Calculated properties

## DyRh2Ge2 (I4/mmm), (001) surface, ending in half a plane of Dy over Ge
r²SCAN results
outward relaxation of surface Dy atoms relative to the slab center: -0.59 angstrom

## (001)-oriented orthorhombic ZrPtSi surface (Pnma), outermost layer Zr, subsurface Si
r²SCAN results
outward relaxation of surface Zr atoms relative to the slab center: -0.12 angstrom

## (111)-oriented cubic Sr$_{6}$Mg$_{2}$N surface (Fm-3m), outermost layer Mg, subsurface 3 Sr
r²SCAN results
outward relaxation of surface Mg atoms relative to the slab center: -0.28 angstrom

## D019 MoCo3 (P63/mmc), (10-11) surface, ending in MoCo over 2 Co
r²SCAN results
outward relaxation of surface Mo atoms relative to the slab center: -0.25 angstrom
outward relaxation of surface Co atoms relative to the slab center: -0.11 angstrom

## CdTe (P6422), (10-12) surface, ending in CdTe over CdTe and CdTe
r2SCAN+rVV10 results
outward relaxation of surface Cd atoms relative to the slab center: -1.00 angstrom
outward relaxation of surface Te atoms relative to the slab center: 0.27 angstrom

## guanajuatite (Bi$_{2}$Se$_{3}$), (101) surface plane, outermost layer Se, subsurface Se
r2SCAN+rVV10 results
outward relaxation of surface Se atoms relative to the slab center: -1.21 angstrom

## (10-10)-oriented ZrNiAl-type TbPdAl surface, outermost layer Tb, subsurface Pd
r²SCAN results
outward relaxation of surface Tb atoms relative to the slab center: -0.18 angstrom

## (10-4)-oriented monoclinic Ba$_{2}$GeTe$_{2}$S$_{2}$ surface (P2$_{1}$/m), outermost layer Ba$_{0.5}$Te$_{0.5}$ (out of Ba$_{2}$GeTe$_{2}$S$_{2}$), subsurface a half layer of Ba$_{2}$GeTe$_{2}$S$_{2}$, Ba$_{1.5}$GeTe$_{1.5}$S$_{2}$ (out of Ba$_{2}$GeTe$_{2}$S$_{2}$) and Ba$_{2}$GeTe$_{2}$S$_{2}$
r2SCAN+rVV10 results
outward relaxation of surface Te atoms relative to the slab center: 0.04 angstrom
outward relaxation of surface Ba atoms relative to the slab center: -0.31 angstrom

## defect chalcopyrite ZnGa2Te4 (I-4), (100) surface, ending in 2 Te over ZnGa2
r2SCAN+rVV10 results
outward relaxation of surface Te atoms relative to the slab center: 0.11 angstrom

## (001)-oriented orthorhombic LaPdSnGe surface (Cmcm), outermost layer LaPdSnGe, subsurface LaPdSnGe
r²SCAN results
outward relaxation of surface La atoms relative to the slab center: -0.15 angstrom
outward relaxation of surface Pd atoms relative to the slab center: -0.17 angstrom
outward relaxation of surface Sn atoms relative to the slab center: 0.21 angstrom
outward relaxation of surface Ge atoms relative to the slab center: 0.03 angstrom

## TbPt2Sn (P63/mmc), (10-13) surface, ending in half a plane of Sn over TbPt2
r²SCAN results
outward relaxation of surface Sn atoms relative to the slab center: -0.17 angstrom

## (0001)-oriented rhombohedral MnPSe$_{3}$ surface (R-3), outermost layer 3 Se, subsurface P
r2SCAN+rVV10 results
outward relaxation of surface Se atoms relative to the slab center: 0.01 angstrom